First-principles data

| Crystal | Space group | System | Method | Lowest optical phonon at the zone centre (negative if imaginary) [cm⁻¹] |
|---|---|---|---|---|
| tetragonal ScTiPt4Al2 | P4/mmm, No. 123 | same cell size and shape as ScTiNi4Al2 | MACE-MPA-0 (machine-learned potential) | 57.83 |